* anatase TiO2 (I41/amd) with Ta at 1.56% of the Ti positions and a dopant density of 4.6 × 10²⁰ /cm³, periodic neutral impurities, r2SCAN lattice of the undoped host, spin-orbit coupling neglected: TASK on r²SCAN geometries (remark: not checked against measurements) number of free electrons donated by each dopant atom 1